compound & symmetry & functional & result \\
\hline
GaAsO$_{4}$ & I4$_{1}$md & r2SCAN meta-GGA & magnetic moment per atom 0.00 μ_B/atom \\
MnPaF6 & Fm-3m & r2SCAN+U & calculated minimum vertical gap between the valence and conduction bands 1.75 eV \\